Computed values

formula	space group	system	functional	dNN(Co–Al) at q = +1 [Å]
tetragonal Al1 Ga1 Sb2	#115	Co_{i} defect, alloy with an ordered atomic arrangement	r2SCAN+rVV10	2.59